Calculated properties

Within r²SCAN+U+rVV10, BiCoMn2O6 (No. 20) is found to have a formation energy of -1.6 eV per atom. Within r2SCAN, La4RhH8 (No. 221) is found to have a bulk modulus of 67 GPa. NiGa2ZrN4 (No. 8) was studied in r2SCAN, where its volume equals 12 Å³ per atom. PtTiSF6 (No. 2) was studied in r²SCAN+U+rVV10, where its volume equals 15 Å³ per atom.